DFT results

At the LAK with a full core hole on r2SCAN geometries level, an O atom (neighbours In at 2.07 Å (which has 5 O), In at 2.16 Å (6 O), In at 2.20 Å (6 O)) in amorphous In-Ga-Zn oxide (In:Ga:Zn = 5:1:6) (defect-free, quenched sample 2, 1 eV broadening, energy scale calibrated to ZnO's measured peak) (remark: such values missed their lab check; a learned potential made the glass) shows an onset of the O K-edge absorption (where the cross-section reaches 0.25 Mb) of 531.29 eV, a centroid of the O K-edge absorption (over 528 to 548 eV) of 537.97 eV, a peak energy of the O K-edge absorption (1st of 3 peaks) of 534.6 eV, a peak energy of the O K-edge absorption (2nd of 3 peaks) of 539.2 eV and a peak energy of the O K-edge absorption (3rd of 3 peaks) of 544.5 eV.
At the r2SCAN+rVV10 on r2SCAN geometries level, the Mo interstitial defect in hydrogenated amorphous silicon nitride with excess Si (SiN:H, 13 at.% H) (for q = 0, averaged over cells with only the lowest-energy site of each counted) (remark: not checked against measurements; the glass is a bond-switching model) shows a solution energy (against bulk Mo) of 1.97 eV and a solution energy (against a free Mo atom) of -4.02 eV.
According to RPBE//r2SCAN+rVV10, an inhibitor layer of 1-octanethiol (bound by OctSH → C8H17S* + ½ H2) on bare Cu(111) (1.48 nm² cell) (remark: r2SCAN+rVV10 missed its lab check on layers' densities and losses) has a saturation coverage (until sites run out or further molecules gain over 1.4 eV less than the first) of 6.1 molecules per nm².
According to r2SCAN molecular dynamics, one impact of a neutral 4 eV Xe atom on pristine Pt(111) (angle to normal: 45°, impact parameters: 1.34 Å and 1.03 Å (two top-layer Pt atoms), slab temperature: 0 K, depth origin: topmost host atom, positive downward) (remark: one trajectory, not a mean) has a kinetic energy of the projectile (at 166.1 fs) of 1.75 eV, a kinetic energy of the projectile (at 172.1 fs) of 1.64 eV, a kinetic energy of the projectile (at 250.1 fs) of 2.10 eV, a kinetic energy of the projectile (at 286.1 fs) of 2.22 eV, a kinetic energy of the projectile (at 322.1 fs) of 2.22 eV and a kinetic energy of the projectile (at 394.1 fs) of 2.16 eV.
At the transition-state theory on optB88-vdW//r2SCAN+rVV10 level, the reaction Ta(NMe2)5 → Ta(NMe2)4* + NMe2* (Ta(NMe2)5 = pentakis(dimethylamido)tantalum) at a full inhibitor layer of aniline (bound by aniline → C6H6N* + ½ H2; 1.9 per nm²), less one molecule per cell, on bare Ru(0001) (1.57 nm² cell, gas at 10 Pa) (remark: not checked against measurements; an unconfirmed saddle; the product can fall back, so it assumes a further step that takes 1 s; with estimated vibrations) shows a log10 of the net rate per site in s⁻¹, ignoring competing reactions (150 °C) of -4.8, a log10 of the net rate per site in s⁻¹, ignoring competing reactions (250 °C) of -7.4 and a log10 of the net rate per site in s⁻¹, ignoring competing reactions (350 °C) of -9.3.
At the RPBE//rev-vdW-DF2 level, a (0 1 1)-oriented Rh2Si surface in Pnma (outer planes as cut: Si2/Si2/Rh2/Rh2 at depths of 0.0/1.0/1.1/2.1 Å, axes: 5.5 × 3.9 × 7.4 Å) (remark: not checked against measurements) shows a surface energy (at mid-range chemical potentials) of 2.04 J/m².
According to RPBE//rev-vdW-DF2, Al(C2H5)I_ad → Al(C2H5)_ad + I_ad on Al-terminated γ-TiAl (110) has an activation barrier from the adsorbed reactant of 0.04 eV.
According to PBEsol, NiAl in Pm-3m (in compression along [100], other stresses relaxed) (remark: past the first instability in r2SCAN) has a true compressive stress (at 12% compressive strain) of 27.2 GPa, a true compressive stress (at 14% compressive strain) of 37.4 GPa, a true compressive stress (at 16% compressive strain) of 50.2 GPa, a true compressive stress (at 18% compressive strain) of 65.7 GPa, a true compressive stress (at 20% compressive strain) of 83.9 GPa and a true compressive stress (at 22% compressive strain) of 104.8 GPa.
At the scalar-relativistic MP2 level, a free pair of neutral oxygen and arsenic atoms (lowest-lying state found, central collision (b = 0), energy in the centre-of-mass frame) (remark: not checked against measurements) shows a distance of closest approach (at 1 eV) of 1.272 Å, a distance of closest approach (at 3 eV) of 1.236 Å, a distance of closest approach (at 10 eV) of 1.148 Å, a distance of closest approach (at 30 eV) of 1.014 Å, a distance of closest approach (at 100 eV) of 0.817 Å and a distance of closest approach (at 300 eV) of 0.603 Å.
According to optB88-vdW//rev-vdW-DF2, SiH2N(CH3)2* → SiHN(CH3)2* + H* on the Si-terminated NiSi2(111) surface (remark: the same calculation in rev-vdW-DF2 missed its lab check) has an activation barrier from the adsorbed reactant of 0.71 eV.
At the binary-encounter-Bethe (BEB) theory on Hartree-Fock orbitals with an ωB97M-V threshold level, gaseous PdF4 (name: palladium tetrafluoride) (remark: not checked against measurements; its ionization threshold is unsure; Hartree-Fock's electronic state may differ from DFT's) shows a total electron-impact ionization cross section at 200 eV of 6.83 Å², a total electron-impact ionization cross section at 500 eV of 4.69 Å² and a total electron-impact ionization cross section at 1000 eV of 3.03 Å².
According to r2SCAN with a full core hole, an O atom (neighbours Ga at 1.83 Å (which has 4 O), Zn at 1.92 Å (4 O), Zn at 1.92 Å (4 O); 3.5 Å from the defect) at an O vacancy (charge 0; the missing O was bonded to 2 In and 1 Ga; nearest metals Ga at 1.6 Å, In at 1.7 Å, In at 2.2 Å, Zn at 2.7 Å and Ga at 2.7 Å) in amorphous 1:3:2 indium-gallium-zinc oxide (1 eV line broadening, absolute energy scale set by the measured peak of ZnO) (remark: not checked against measurements; a learned potential made the glass) has a peak cross-section of the O K-edge absorption (1st of 4 peaks) of 0.93 Mb, a peak cross-section of the O K-edge absorption (2nd of 4 peaks) of 1.00 Mb, a peak cross-section of the O K-edge absorption (3rd of 4 peaks) of 0.51 Mb and a peak cross-section of the O K-edge absorption (4th of 4 peaks) of 0.49 Mb.
At the HSE06 level, wurtzite ZnO doped with 4.17% Cd on the cation sites (stress-free, Zn46Cd2O48 SQS supercell, one configuration, monodomain) (remark: not checked against measurements) shows a piezoelectric constant e33 of 1.17 C/m², a piezoelectric constant e31 of -0.57 C/m², a piezoelectric constant e15 of -0.44 C/m² and a piezoelectric constant e31,f of a clamped film of -1.14 C/m².
According to transition-state theory on ωB97M-V//r2SCAN+rVV10, the reaction O-H* + Ru(cymene)(chd) → O-Ru(chd)(cymene·H)* (Ru(cymene)(chd) = (1,3-cyclohexadiene)(p-cymene)ruthenium) at a full inhibitor layer of bis(dimethylamino)dimethylsilane (bound by SiMe2(NMe2)2 + H* → SiC4H12N* + C2H7N; 2.1 per nm²) on non-crystalline SiO2 with 4.1 surface OH groups per square nanometer (A = 1.45 nm², P = 10 Pa) (remark: not checked against measurements; from a constrained structure, not a true saddle; one patch of a glass that a learned potential made; the slab has a lower form; with estimated vibrations) has a log10 of the rate constant of the reaction from the adsorbed state in s⁻¹ (250 °C) of -9.1.
According to rev-vdW-DF2, the loss of one H atom from adsorbed CH3CH(CH3)CH3 to the Al/Sc-terminated Al3Sc(111) surface, leaving CH3CH(CH2)CH3* and H* (remark: not checked against measurements) has a reaction energy (each species adsorbed separately) of 0.15 eV.
According to HSE06, interstitial Ga (Ga_i) in β-Ga2O3 in C2/m (charge +2, spin 1/2, about Cs symmetry, nucleus: Ga with 4 O at 1.82 to 2.13 Å and 1 Ga at 2.49 Å, part of the defect and with the most spin) (remark: this charge is never the stable one; the isotropic part lacks core polarization) has a principal ⁶⁹Ga hyperfine value (smallest in size) of 2144 MHz, a principal ⁶⁹Ga hyperfine value (middle in size) of 2147 MHz and a principal ⁶⁹Ga hyperfine value (largest in size) of 2364 MHz.
According to r2SCAN, boron at the coincidence-lattice interface between Ru(0001) and the N-terminated (0001) face of WC-type TaN (one solute per 1.01 nm² of interface, lattice-matched at 16:13 surface cells with a 13.9° twist, mismatch strain of 2.2% and 2.2% taken up by TaN) (remark: this method missed its lab check; an idealized interface, with no sites tried inside the TaN; the fracture surfaces are metastable) has a Rice-Wang change in the work of separation per solute atom (negative if embrittling) (solute on the Ru fracture surface) of -0.40 eV and a change in the work of separation per area (solute on the Ru fracture surface) of -0.06 J/m².
According to ωB97M-V/C-PCM//B3LYP-D4, the aqueous transformation of the reactants HF and Sc(OH)2(OScF2(H2O))(H2O) into the products ScF3(H2O) and Sc(OH)3(H2O) (non-ionized species at 1 mol·L⁻¹ in pure water, solvent not modeled explicitly) (remark: checked against only a few measurements) has a Gibbs energy of reaction at 25 °C of -18.6 kJ/mol.
According to r2SCAN+rVV10, the reaction Hf(OtBu)4 → C16H35HfO4* + H* (by C-H scission; Hf(OtBu)4 = tetrakis(tert-butoxo)hafnium) at a full inhibitor layer of trimethoxy(propyl)silane (bound by Si(nPr)(OMe)3 → SiC5H13O2* + CH2O* + ½ H2; 2.0 per nm²), less one molecule per cell, on pristine W(110) (in-plane cell area 1.48 nm²) (remark: not checked against measurements; the reference layer relaxed to a lower form) has a transition-state energy (relative to the separated reactants) of -0.55 eV, an activation barrier (from the adsorbed state) of 0.75 eV, a shift of the transition-state energy by the inhibitor (inhibited less uninhibited surface, each at its best site) of 2.36 eV and a reaction energy (from the separated reactants to the adsorbed products) of -2.00 eV.
According to LAK on r2SCAN geometries, an O atom (bonded to 2 In and 1 Zn at 1.99 to 2.18 Å) in amorphous In-Zn oxide (In:Zn = 2:1) (defect-free, quenched sample 1) (remark: such values missed their lab check; a learned potential made the glass) has a quadrupole coupling C_Q of ¹⁷O of -3.29 MHz.
According to ωB97M-V//ωB97X-D3(BJ), gas-phase ligand exchange between RhCl(CO)2 and BH3 to form RhH(CO)2 and BH2Cl has a Eckart tunneling factor at the highest transition state (100 °C) of 1, a Eckart tunneling factor at the highest transition state (200 °C) of 1, a Eckart tunneling factor at the highest transition state (300 °C) of 1 and a Eckart tunneling factor at the highest transition state (400 °C) of 1.
At the rev-vdW-DF2 level, a single nickel solute atom on a substitutional site 4.7 Å below the (111) surface of aluminum shows a height of Ni above the clean surface's top atoms of -4.83 Å, a displacement of Ni from the lattice site of 0.13 Å, a distance from Ni to the nearest Al of 2.74 Å, a Bader charge of Ni of -0.95 e and a largest displacement of a host atom of 0.22 Å.
According to r2SCAN, an O atom (bonded to 1 In and 2 Ga; to 2 In and 2 Ga without the defect; 2.40 Å from the defect) at an O vacancy holding two H (charge +2; as one H on metal and a hydroxyl; the missing O was bonded to 1 In and 2 Ga; nearest metals Ga at 1.9 Å, Ga at 2.1 Å, In at 2.3 Å, Zn at 2.9 Å and Zn at 3.1 Å) in a-InGaZnO4 (remark: not checked against measurements; a learned potential made the glass; includes a lasting rearrangement of the glass; without the cell's charged background, about 0.2 eV higher per unit of positive charge; with the core hole its sign may differ) has an initial-state O 1s binding-energy shift (relative to its element's mean in the defect-free film) of 0.53 eV and an initial-state O 1s binding-energy shift (relative to the same atom without the defect) of 0.55 eV.
At the r2SCAN level, a V_O–2H complex near the a-SiO2/a-InGaZnO4 interface in model 2 (d_int = 5.7 Å (in a-SiO2, from interface #2)) (remark: one site in one model; not checked against measurements) shows a binding energy (positive if bound) relative to 2 separate atoms of interstitial H 5.0 Å into the amorphous SiO2 (Fermi level at the CBM of amorphous InGaZnO4) of 2.02 eV.
At the rev-vdW-DF2 with HSE06 band edges level, a Se-for-As substitution (Se_As) in cubic BAs in F-43m (each chemical potential set to the energy per atom of the pure element) (remark: not checked against measurements) shows a formation energy with Fermi level in mid gap of 1.35 eV and a most stable charge with Fermi level in mid gap of 1 e.
According to LDA, polar orthorhombic (Pca21) ZrO2 with Al on 6.25% of the cation sites, Ce on 3.12% of the cation sites and compensating vacancies on 1.56% of the O sites (stress-free, one quasi-random Zr29Al2CeO63 cell, uniform polarization reversal through the tetragonal structure) (remark: the same calculation in r2SCAN+rVV10 missed its lab check; real films switch at far lower fields) has an intrinsic coercive field from the path's steepest slope (forward) of 13.8 MV/cm and an intrinsic coercive field from the path's steepest slope (backward) of 12.6 MV/cm.
At the ωB97M(2)//PBE0-D3(BJ) level, the gas-phase reaction Zr(OEt)4 → Zr(OH)(OEt)3 + C2H4 (remark: not checked against measurements) shows a reaction enthalpy at 298 K of 65.0 kJ/mol.
At the transition-state theory on optB88-vdW//r2SCAN+rVV10 level, diethylzinc adsorbed on a full inhibitor layer of aniline (bound by aniline → C6H6N* + ½ H2; 2.6 per nm²), less one molecule per cell, on pristine Mo(110) (A = 1.54 nm², P = 10 Pa) (remark: not checked against measurements; with estimated vibrations) shows a log10 of the equilibrium fractional coverage by the intact molecule, ignoring reactions (250 °C) of 0.0.
According to HSE06, an interstitial H atom neighboring a Cl-for-C substitution (H_i–Cl_C) in 4H-SiC in P6_3mc (4H polytype, charge +1, spin 1/2, on the quasi-cubic site of C, about C1 symmetry, nucleus: H with 1 Si at 1.47 Å, part of the defect, 5.31 Å from the atom with the most spin) has a principal ¹H hyperfine value (smallest in size) of 4.83 MHz, a principal ¹H hyperfine value (middle in size) of 5.01 MHz and a principal ¹H hyperfine value (largest in size) of 5.78 MHz.
At the harmonic transition-state theory on optB88-vdW//rev-vdW-DF2 level, the elementary step Ir(CH3C(O)CC(CH3)O)(ads) → Ir(ads) + CH3C(O)CC(CH3)O(ads) on the Ir(211) surface (remark: the same calculation in rev-vdW-DF2 missed its lab check on barriers; no saddle, and the path may rise further) shows a log10 of the forward rate constant in s⁻¹ (200 °C) of 7.9, a log10 of the forward rate constant in s⁻¹ (300 °C) of 8.7, a log10 of the forward rate constant in s⁻¹ (400 °C) of 9.3 and a log10 of the backward rate constant in s⁻¹ (300 °C, per site at unit coverages) of 6.0.
At the HSE06 level, interstitial F in HfZrO4 in P-1 (an ordered alloy) (remark: a lower state may be missing; the guest may have taken a host atom's site; this method missed its lab check) shows a highest stable charge of 1 e.
According to B2GP-PLYP-D3(BJ)//ωB97X-D3(BJ), the gas-phase dissociative ionization e⁻ + OCH3 → CH3⁺ + O + 2 e⁻ (parent molecule: methoxy radical) (remark: not checked against measurements) has a thermochemical threshold energy at 0 K of 13.51 eV.